First-principles data

DFT (r2SCAN) run on an extra Cl atom in amorphous Ti37Al27C36, in one cell, at the most stable site, with nearby atoms Ti 2.46, Ti 2.54, Ti 2.57, Ti 2.75, Ti 2.95 Å away (remark: a most stable site has a host atom moved to another place, and a lower one may have been missed; a learned potential made the glass) finished: vibrational frequency of Cl in the fixed host (lowest of three modes) = 213 cm⁻¹, vibrational frequency of Cl in the fixed host (middle of three modes) = 231 cm⁻¹, vibrational frequency of Cl in the fixed host (highest of three modes) = 259 cm⁻¹
rev-vdW-DF2 run on atomic Cl on the Ni-terminated δ-Ni2Si(100) surface, axes b < a < c, 1.9 Cl atoms/nm², most stable site finished: vibrational frequency of Cl in the fixed host (lowest of three modes) = 91 cm⁻¹, vibrational frequency of Cl in the fixed host (middle of three modes) = 160 cm⁻¹, vibrational frequency of Cl in the fixed host (highest of three modes) = 221 cm⁻¹
DFT (r2SCAN) run on one additional Cl atom incorporated in an amorphous W2C matrix, in one cell, at the most stable site, with nearby atoms W 2.36, W 2.37, W 2.45, W 2.50 Å away (remark: a most stable site has a host atom moved to another place, and a lower one may have been missed; a learned potential made the glass) finished: vibrational frequency of Cl in the fixed host (lowest of three modes) = 227 cm⁻¹, vibrational frequency of Cl in the fixed host (middle of three modes) = 292 cm⁻¹, vibrational frequency of Cl in the fixed host (highest of three modes) = 422 cm⁻¹